Simulation summary

* Li$_2$CaGeO$_4$ [#121]: r2SCAN, for one domain at 0 K absolute value of the piezoelectric charge constant d$_{33}$ along the c axis 0.0 pC/N
* Gd2ZrO5 [Pnma]: HSE06 computed smallest valence-to-conduction band separation at the same k-point 5.43 eV
* AgZnMn$_4$Se$_8$ [#216]: r2SCAN atomic volume 21.9 Å³ per atom
* LuBeGe [#187]: r2SCAN E$_{form}$ -0.69 eV per atom
* Nb2Si [I4/mcm]: r2SCAN E$_{form}$ -0.63 eV per atom
* Ca$_2$VCl$_6$ [#12], temperature: 300, mass of: V, mass: 24.3: Boltzmann equation in r2SCAN+U+rVV10, with V's mass set to 24.3 lattice thermal conductivity anisotropy ratio κ$_{max}$/κ$_{min}$ at 300 K (BTE, r2SCAN+U, one element's mass changed) 7.05, mean relative phonon linewidth at 300 K (BTE, r2SCAN+U, one element's mass changed) 2.60 %, interband tunnelling share of the lattice thermal conductivity at 300 K (Boltzmann equation, r²SCAN+U, modified mass for one element) 4.00 %, 4ph share of the total scattering rate of heat-carrying phonons at 300 K (r2SCAN+U phonon BTE, mass substitution on one element) 16.0 %, phonon mean free path at 50% cumulative lattice thermal conductivity at 300 K (BTE, r2SCAN+U, one element's mass changed) 15.1 nm
* CaBr4 [P-1]: r2SCAN computed energy gap 2.16 eV
* ordered InSb$_{0.5}$As$_{0.5}$(101) [#122]: r2SCAN+rVV10 surface energy 0.75 J/m^2